Simulation summary

unsupported ultrathin film of rutile-phase TiO2 (P42/mnm) consisting of 6 cation planes parallel to (110), 1 Ca_Ti and 1 V_O in a bare 2×1 cell of 38 Å², dopants in the first subsurface cation layer | r2SCAN on r2SCAN+rVV10 geometries (remark: the same calculation in r2SCAN+rVV10 missed its lab check; includes a move of the O vacancy to the surface) | Ca dopant segregation energy referenced to the mid-film position, negative for favorable segregation: 0.020 eV per Ca